DFT results

SOGGA predicts that CsRb₃Pd₂H₈ (P4̄) (remark: doubtful: it includes the strain energy of another functional's geometry) has a ΔE_mix vs. P42/mnm Cs₂PdH₄ and P42/mnm Rb₂PdH₄ of 2.208 meV/atom.